Calculated properties

Compound	System	Theory	Remark	Distance from Ni to its nearest atom [Å]
a-SiO₂ (1 OH : 6 Si) with a single Ni interstitial	total cell charge +2, mean over cells of the lowest-energy site	DFT-r2SCAN	this method missed its lab check; the glass is a bond-switching model	2.00
Ni atom inserted into amorphous As₂Se₃	total cell charge 0, mean over cells of the lowest-energy site	DFT-r2SCAN	this method missed its lab check; a learned potential made the glass; the guest binds to a flaw of the glass in some cells	2.26